The etch step (*N)2(*NH)Si(OH) + HF(g) + H2O(g) → (*N)2(*NH)SiF + H2O(g) + H2O(g) (HF replacing OH, with H2O as the proton's relay) on β-Si3N4(0001) with OH and NH coverages of 6.0 and 6.0 nm⁻² (1.50 nm² surface cell) was studied in HSE06-D3(BJ)//r2SCAN+rVV10 (remark: not checked against measurements; the surface is metastable, as it has a lower form), where its co-adsorption energy of both molecules before reaction (negative if bound) equals -1.17 eV and its reaction energy (from the separated reactants to the separated products) equals -0.26 eV.

Within RPBE//r2SCAN+rVV10, the reaction O-H* + Si(OEt)4 + MeNH2 → O-Si(OEt)3* + EtOH + MeNH2 (first ligand exchange) on α-cristobalite SiO2(101) with 4.9 single silanols per nm² (1.63 nm² cell) (remark: not checked against measurements) is found to have a co-adsorption energy of both molecules before reaction (negative if bound) of -0.27 eV, a reaction energy (from the separated reactants to the separated products) of -0.13 eV, a reaction energy (from the separated reactants to the separated products, at the best site found) of -0.15 eV, a reaction energy (from the separated reactants to the adsorbed products, before desorption) of -0.44 eV and a desorption energy of both gaseous products of 0.31 eV.